Computed values

| formula | symmetry | case | theory | average nearest-neighbor distance [Å] | vertical distance between the film's topmost and bottommost nuclei [Å] | closest atom–atom distance [Å] |
|---|---|---|---|---|---|---|
| Hf<sub>4</sub>CuZn | P4/mmm | (110) facet, d<sub>slab</sub> = 6.7 Å | r2SCAN | 2.759 | 4.671 | 2.692 |